First-principles data

formula, symmetry, theory, calculated absorption edge offset above E_g [eV], energy at which direct absorption first reaches 10 per micrometre [eV], direct optical absorption coefficient α at λ = 589 nm [per μm], η_max of an ideal 0.5 μm thick solar cell (direct transitions only) [%]
rhombohedral HfSc3K3Se8, "R-3m, No. 166", r2SCAN+rVV10 shifted to the HSE06 gap, 0.77, 2.84, 0.12, 11.4
Rb2Ce2CdSe6, C2/m, r2SCAN+rVV10 shifted to the HSE06 gap, 0.16, 2.13, 6.9, 21.0